DFT results

At the r2SCAN level, CaMg14Ga (Amm2) shows a DOS(E_F) of 0.43 per eV per atom. According to r2SCAN, Zr₃O₂ (R3̄c) has a Fermi-level DOS projected onto Zr 4d orbitals (per eV per Zr atom) of 0.24 and a Fermi-level DOS projected onto O 2p orbitals (per eV per O atom) of 0.021. According to r2SCAN, Zr₂ScSb₂ (P4/mbm) has an intraband plasma frequency of 1.77 eV, a Fermi velocity v_F (rms) of 2.30 ×10⁵ m/s, a bulk resistivity × electron mean free path of 37.9 ×10⁻¹⁶ Ω m², a minimum plasma energy ħω_p of 1.31 eV, a highest plasma frequency ω_p in any direction of 2.43 eV and a ρλ product along the best axis of 20.6 ×10⁻¹⁶ Ω m². At the r2SCAN level, AuZr₂Hf (P4/mmm) shows a maximum ρλ over the transport axes of 25.1 ×10⁻¹⁶ Ω m². At the r2SCAN level, NbK₂O₃F (I4mm) shows an in-plane (ab) electron effective mass of 0.31 m_e. At the r2SCAN level, Zn₂Cu₃La₂ (Cmcm) shows an intraband plasma frequency of 3.41 eV, a Fermi velocity v_F (rms) of 3.66 ×10⁵ m/s, a bulk resistivity × electron mean free path of 16.6 ×10⁻¹⁶ Ω m², a minimum plasma energy ħω_p of 3.04 eV, a highest plasma frequency ω_p in any direction of 3.96 eV and a ρλ product along the best axis of 12.9 ×10⁻¹⁶ Ω m². According to r2SCAN, Ni4IrPt4 (I4/mmm) has an interband ε_2 averaged over 800–2500 nm of 69. According to r2SCAN+rVV10 shifted to the HSE06 gap, C18H28CuF2N4O6 (P-1) has a threshold energy for direct absorption of 1 per micrometer of 5.27 eV, a calculated absorption threshold measured from the band-gap energy of 1.30 eV, a threshold energy for direct absorption of 10 per micrometer of 5.80 eV, a direct-transition absorption coefficient α(589 nm) of 0.00 per μm and a theoretical maximum power conversion efficiency of a 0.5 μm thick solar cell from direct absorption of 0.0 %.